Computed values

| Crystal | Symmetry | System | Theory | Remark | Result |
|---|---|---|---|---|---|
| Au3Sn4 | - | (100) film, about 8 Å thick (on the ordered crystal's own axes), with Bi for the outermost Sn | HSE06 hybrid DFT | - | near-Fermi-level density of states (DOS, window half-width ≈ 0.2 eV) 0.416 states/eV per atom |
| Au8Ge | I4/mmm | (110) surface, 18.5 Å film | r2SCAN meta-GGA | - | calculated bandgap energy 0.00 eV |
| Au1 O4 S1 | I-4 | - | r2SCAN meta-GGA | doubtful: the average over energy may be far from the value at the Fermi level itself, and can even change the other way | near-Fermi-level density of states (DOS, window half-width ≈ 0.4 eV) 0.420 states/eV per atom |
| B5 N4 P1 | Imm2 | neutral point defect Li(i), 70 atoms per supercell, pure elements as reference | PET-MAD-S 1.6+D3(BJ) (machine-learned potential) | doubtful: the cell isn't fully relaxed | formation energy E_f 3.56 eV |
| Mg3HfTi2N6 | C2/m | - | PET-OMAD-S+D3(BJ) (machine-learned potential) | - | minimum optical phonon frequency ω_min at the Γ point (imaginary modes negative) 115.7 cm⁻¹ |
| Nb5 S2 | P-1 | neutral point defect V(Nb) (13-fold site), niobium-rich, 28 atoms/cell | AM05 | doubtful: it includes the strain energy of another functional's geometry | formation energy E_f 2.04 eV |
| As1 Cd1 P1 Si1 | I212121 | - | r2SCAN meta-GGA | - | length of lattice vector a 5.762 Å; lattice parameter b 5.844 Å; cell parameter along the c axis 10.71 Å |
| Cr2AgS4 | C2/m | - | HSE03 | - | net magnetic moment μ 0.73 μB per atom |
| Ga2 Ir1 Ru1 Sr1 | I-4m2 | (100) slab, 6.4 Å thick layer | HSE03 | - | calculated bandgap energy 0.00 eV |
| RbLiCdS2 | C2/m | neutral Li vacancy, 30-atom cell, from the pure elements | DFT (PBEsol) | - | formation energy E_f 3.30 eV |
| Si1 Ta2 | Pnma | neutral point defect V(Si), cell size N_atoms = 24 | r2SCAN meta-GGA | - | near-Fermi-level density of states (DOS, window half-width ≈ 0.4 eV) 0.409 states/eV per atom |
| Ga3 Ge2 Pt1 Sr3 | P-62m | (10-10) slab, 6.2 Å thick layer | HSE06 hybrid DFT | - | work function φ 3.06 eV |